Calculated properties

Task: estimate the DFT-r2SCAN result for Zr4RuCu (space group Cmmm).
Answer: interband ε2 (3 eV) 18 and interband ε2 (5 eV) 12

Q: What does DFT-r2SCAN give for Zr4In2BN (space group P-3m1)?
A: The interband ε2 (0.5 eV) is 37, the interband ε2 (0.75 eV) is 28, the interband ε2 (1 eV) is 28, the interband ε2 (1.25 eV) is 30, the interband ε2 (1.5 eV) is 24 and the interband ε2 (2 eV) is 21.

Q: What does DFT-r2SCAN give for PtIn5 (space group I4/mcm)?
A: The interband ε2 (3 eV) is 14 and the interband ε2 (5 eV) is 4.2.

Task: estimate the DFT-r2SCAN result for MgIn4SnS8 (space group R3m).
Answer: interband ε2 (0.5 eV) 0.82, interband ε2 (0.75 eV) 0.59, interband ε2 (1 eV) 0.68, interband ε2 (1.25 eV) 1.3, interband ε2 (1.5 eV) 1.4 and interband ε2 (2 eV) 0.91

Task: estimate the DFT-r2SCAN result for ZrTi2Ga (space group P2/m).
Answer: interband ε2 (3 eV) 19 and interband ε2 (5 eV) 8.1

Q: What does DFT-r2SCAN give for Sc2Ir3Si (space group P63/mmc)?
A: The interband ε2 (0.5 eV) is 77, the interband ε2 (0.75 eV) is 36, the interband ε2 (1 eV) is 34, the interband ε2 (1.25 eV) is 44, the interband ε2 (1.5 eV) is 25 and the interband ε2 (2 eV) is 23.

Q: What does DFT-r2SCAN give for MgPd6Au5 (space group Cmmm)?
A: The interband ε2 (0.5 eV) is 31, the interband ε2 (0.75 eV) is 26, the interband ε2 (1 eV) is 30, the interband ε2 (1.25 eV) is 31, the interband ε2 (1.5 eV) is 29 and the interband ε2 (2 eV) is 17.

Task: estimate the DFT-r2SCAN result for La2PdZn4Ge3 (space group P-4m2).
Answer: interband ε2 (3 eV) 17 and interband ε2 (5 eV) 8.2

Task: estimate the r²SCAN+U result for Bi2Fe2O7 (space group Fd-3m).
Answer: interband ε2 (0.5 eV) 14, interband ε2 (0.75 eV) 14, interband ε2 (1 eV) 7.4, interband ε2 (1.25 eV) 3.8, interband ε2 (1.5 eV) 3.1 and interband ε2 (2 eV) 4.3

Task: estimate the r²SCAN+rVV10 result for Y3SbAs2 (space group Immm).
Answer: interband ε2 (3 eV) 10 and interband ε2 (5 eV) 9.4

Task: estimate the DFT-r2SCAN result for ordered Sr0.5Ca0.5Al2 (space group F-43m).
Answer: interband ε2 (3 eV) 11 and interband ε2 (5 eV) 4.5

Q: What does DFT-r2SCAN give for Sc6WBi2 (space group P-62m)?
A: The interband ε2 (3 eV) is 15 and the interband ε2 (5 eV) is 8.4.